First-principles data

PrNiGa$_2$ [Cmmm, no. 65] by r²SCAN => superconducting transition temperature for μ* = 0.10 without 4f moments 3.5 K, superconducting transition temperature for μ* = 0.16 without 4f moments 1.6 K
tetragonal HoNi2Si2 [I4/mmm, no. 139] by r²SCAN => superconducting transition temperature for μ* = 0.10 without 4f moments 1.3 K, superconducting transition temperature for μ* = 0.16 without 4f moments 0.26 K
NdPdGa [Pnma, no. 62] by r²SCAN => superconducting transition temperature for μ* = 0.10 without 4f moments 2.8 K, superconducting transition temperature for μ* = 0.16 without 4f moments 1.3 K
Pr$_2$InGe$_2$ [P4/mbm, no. 127] by r²SCAN => superconducting transition temperature for μ* = 0.10 without 4f moments 1.6 K, superconducting transition temperature for μ* = 0.16 without 4f moments 0.48 K
SmPd2Al3 [P6/mmm] by r²SCAN => superconducting transition temperature for μ* = 0.10 without 4f moments 0.92 K, superconducting transition temperature for μ* = 0.16 without 4f moments 0.16 K
HoRuSi [Pnma, no. 62] by r²SCAN => superconducting transition temperature for μ* = 0.10 without 4f moments 3.1 K, superconducting transition temperature for μ* = 0.16 without 4f moments 1.2 K
cubic Laves phase DyAl$_2$ by r²SCAN => superconducting transition temperature for μ* = 0.10 without 4f moments 2.3 K, superconducting transition temperature for μ* = 0.16 without 4f moments 0.66 K
PrPt3B [P4mm] by r²SCAN => superconducting transition temperature for μ* = 0.10 without 4f moments 0.00 K, superconducting transition temperature for μ* = 0.16 without 4f moments 0.00 K
SmRhSn [P-62m] by r²SCAN => superconducting transition temperature for μ* = 0.10 without 4f moments 6.4 K, superconducting transition temperature for μ* = 0.16 without 4f moments 3.8 K